Computed values

amorphous InGaZnO4, O atom (bonded to 1 In, 2 Ga and 1 Zn; 3.25 Å from the defect) at an O vacancy holding one H (charge +1; as H on metal; the missing O was bonded to 2 In and 1 Zn; nearest metals In at 2.1 Å, In at 2.1 Å, Zn at 2.3 Å, Ga at 2.9 Å and Zn at 3.1 Å) / LAK on r2SCAN geometries (remark: such values missed their lab check; a learned potential made the glass; the structure isn't a minimum in HSE06) / ¹⁷O quadrupole coupling C_Q (eQV_zz/h) -2.43 MHz
amorphous oxide of In and Ga in the atomic ratio 1:1, O atom (bonded to 3 In and 1 Ga at 1.87 to 2.52 Å), non-defective cell, melt-quench realization 2 / r2SCAN with semicore states (remark: such values missed their lab check; a learned potential made the glass; the sign means little, as η is near 1) / ¹⁷O quadrupole coupling C_Q (eQV_zz/h) 2.58 MHz
am-In2O3, O atom (bonded to 3 In; 3.91 Å from the defect) at interstitial H (charge +1; as a hydroxyl; nearest metals In at 2.5 Å, In at 2.5 Å, In at 2.6 Å, In at 2.7 Å and In at 2.8 Å) / LAK on r2SCAN geometries (remark: such values missed their lab check; a learned potential made the glass) / ¹⁷O quadrupole coupling C_Q (eQV_zz/h) 4.88 MHz
amorphous InGaZnO_x (In/Ga/Zn molar ratio 1/4/1), O atom (bonded to 2 Ga and 1 Zn; 3.54 Å from the defect) at an O vacancy (charge +2; the missing O was bonded to 2 In and 1 Ga; nearest metals Ga at 2.2 Å, In at 2.5 Å, In at 2.6 Å, Ga at 3.1 Å and In at 3.4 Å) / HSE06 on r2SCAN geometries (remark: such values missed their lab check; a learned potential made the glass) / ¹⁷O quadrupole coupling C_Q (eQV_zz/h) 5.09 MHz